Simulation summary

At the PBEsol on HSE06 geometries level, Be on Ga's site next to a vacancy of N in wurtzite GaN (P63mc) (charge +1, spin 1/2, about C3v symmetry, nucleus: Ga with 4 N at 1.93 to 1.98 Å, 3.08 Å from the atom with the most spin, mean of 6 alike) (remark: this charge is never the stable one; rough, as it's sensitive to the k-mesh; the isotropic part lacks core polarization) shows an A_iso(⁶⁹Ga) of 32.8 MHz and an axial hyperfine coupling constant b of ⁶⁹Ga (with A∥ = a + 2b) of 1.50 MHz.
According to HSE, Hf on Ga's site next to interstitial O in β-Ga2O3 (C2/m) (charge 0, spin 1/2, on the Ga site with 6 O at a mean 2.00 Å, about C1 symmetry, nucleus: Ga with 4 O at 1.83 to 1.89 Å, 2.37 Å from the atom with the most spin) (remark: this charge is never the stable one; the isotropic part lacks core polarization) has an A_iso(⁶⁹Ga) of -42.4 MHz and an axial hyperfine coupling constant b of ⁶⁹Ga (with A∥ = a + 2b) of -1.17 MHz.